[MACE-MPA-0 (machine-learned potential)] KNaNb₂O₆ (No. 6) (remark: doubtful): average volume per atom = 13 Å^3/atom
[PBEsol] V2InN (P63/mmc): bulk elastic modulus = 172 GPa
[r2SCAN+rVV10] SnPtS₃Te (No. 156): ΔH_f = -0.3 eV/atom
[PET-MAD-S 1.6 (machine-learned potential)] Ti₃AlC (No. 221): lowest optical phonon frequency at Γ (imaginary shown as negative) = 243.1 cm-1
[SOGGA] CaCuO₂ (No. 123), (100) in-plane biaxial strain of +3%, no out-of-plane cell relaxation: electronic density of states near the Fermi level (within about 0.2 eV) = 0.183 states/eV per atom, ⟨v_F⟩ = 6.542 10⁵ m/s, E_strain = 16.26 meV per atom, average in-plane stress (tensile positive) = 7.423 GPa
[HSE06] SiSn (No. 186): average volume per atom = 27 Å^3/atom
[HSE06] ScPd₂Si₂ (No. 139): calculated band gap = 0.0 eV
[HSE06] CaPbTe2 (Cmmm): average volume per atom = 34 Å^3/atom
[PBEsol] Hf₄CoSi (No. 97), with the lattice vectors of Ta₄CoSi: e-ph resistivity at 300 K (I ∥ ab) = 140.8 uOhm cm, c-axis resistivity due to electron-phonon scattering at 300 K = 39.80 uOhm cm, EPC constant λ = 0.525, electron MFP at 300 K = 2.697 nm
[r2SCAN] MgRh₂NiC (No. 123): lowest optical phonon frequency at Γ (imaginary shown as negative) = 90.61 cm-1
[HSE06+BSE] MgSn₂S₂Se (No. 139), with the lattice vectors of MgPb₂S₂Se: median energy of optical transitions = 2.970 eV
[HSE06] Ga₃Al₂BAs₆ (No. 156), (0001)-plane biaxial strain: +0.8%: calculated band gap = 0.6 eV